MnO2 in Pbcn
functional: r2SCAN+U
calculated least direct gap: 1.41 eV
experiment: MnO2 (pyrolusite, P42/mnm): band gap = 0.25 eV

MgNiAl₄O₈ in R3m, no. 160
functional: HSE06 hybrid DFT
calculated least direct gap: 5.17 eV

Ca3TaAs3O in Pnma
functional: r2SCAN meta-GGA
calculated least direct gap: 1.62 eV
calculated band gap with spin-orbit coupling: 1.57 eV

Tutton salt Rb₂Ni(SeO₄)₂·6H₂O
functional: HSE06 hybrid DFT
calculated least direct gap: 5.68 eV

Rb₂Nd₂PaS₆ in C2/m, no. 12
functional: HSE06 hybrid DFT
remark: 4f levels left out
calculated least direct gap: 1.87 eV

IrPTe in Pca2₁, no. 29
functional: HSE06 hybrid DFT
calculated least direct gap: 2.09 eV
calculated band gap with spin-orbit coupling: 1.30 eV
calculated least direct gap with spin-orbit coupling: 1.99 eV

Mn₃CrO₈ in R-3m, no. 166
functional: HSE06 hybrid DFT
calculated least direct gap: 2.32 eV

Tl₂MnAcCl₈ in P-1, no. 2
functional: HSE06 hybrid DFT
calculated least direct gap: 1.81 eV
calculated band gap with spin-orbit coupling: 1.76 eV